DFT results

When C20H14F4O4 [P-1, no. 2] (at 2 gigapascals) is calculated with CHGNet 0.3.0+D3(BJ) (machine-learned potential) (remark: without LO-TO splitting), the highest optical phonon frequency at Γ is 3452 1/cm.
When Sr3In2O6 [I4/mmm] is calculated with DFT (PBEsol), the enthalpy of formation is -2.26 eV/atom.
When MgAgScSe3 [Cm, no. 8] (constrained to the MgAgGaSe3 lattice) is calculated with r2SCAN meta-GGA, the mean NN distance is 2.513 Å and the mean distance d_avg of the 4 nearest atoms from the Sc site is 2.532 Å.
When Cd2TlAlCl4 [Cm, no. 8] is calculated with r2SCAN meta-GGA, the mean distance d_avg of the 3 nearest atoms from the Cd site is 3.019 Å.
We ran DFT-LDA on AgAlGeSe4 [I-4, no. 82] and found that its lowest q = 0 optical phonon frequency ν_opt (minus sign if imaginary) is 52.95 1/cm.
When SrCd2H6 [C2/m, no. 12] is calculated with vdW-DF3-opt1 (remark: doubtful: it includes the strain energy of another functional's geometry), the enthalpy of formation is -0.02 eV/atom.
When AgLi2LaBi2 [P-3m1] is calculated with DFT (PBEsol), the a-axis lattice constant is 4.672 Å, the c-axis lattice parameter is 7.376 Å, the density ρ is 8.081 g/cm^3 and the mean NN distance is 2.904 Å.
When ScGaN2 [P3m1] (at 3 GPa) is calculated with GLLB-SC, the electron effective mass is 0.24 mₑ.